{"compound": "SrPaBr6", "space_group": "C2/c", "method": "r²SCAN+rVV10", "electron mass within layers [m_e]": 48, "electron density of states mass [m_e]": 19, "effective density of conduction states at 300 K [per cm³]": 2.1e+21, "distance to the next conduction band of its spin [eV]": 0.00, "distance to the conduction bottom of the other spin [eV]": 0.41, "hole density of states mass [m_e]": 23}